DFT results

Ru(0001) (clean) vs. a-Al2O3 (7.2 OH nm⁻²), initial uptake of (benzene)(1,3-cyclohexadiene)ruthenium with no inhibitor, precursor supplied at 10 Pa; transition-state theory on r²SCAN+rVV10 (no better than guessing on published processes) (remark: this method missed its lab check on sticking probabilities; first steps on ideal surfaces, not a film's selectivity; one patch of a glass that a learned potential made; the limits are for a further step that takes 1 s or no time; the slab has a lower form; this approach missed its lab check on selectivity; uptake on Al2O3 may be too low; uptake on Ru(0001) may be too high); lower bound on log10 of the ratio of uptake rates, Ru(0001) to Al2O3, at 150 °C: 6.0; lower bound on log10 of the ratio of uptake rates, Ru(0001) to Al2O3, at 250 °C: 6.1; lower bound on log10 of the ratio of uptake rates, Ru(0001) to Al2O3, at 350 °C: 6.1; upper limit of log10 of the uptake rate on Ru(0001) over that on Al2O3 at 150 °C: 10.2; upper limit of log10 of the uptake rate on Ru(0001) over that on Al2O3 at 250 °C: 11.9; upper limit of log10 of the uptake rate on Ru(0001) over that on Al2O3 at 350 °C: 13.1